Calculated properties

According to HSE06, hafnium niobium carbide (Hf2NbC3) in P-3m1 (uniaxial [0001] strain of +1.6%) (remark: without LO-TO splitting) has a top zone-centre optical mode of 659 cm^-1.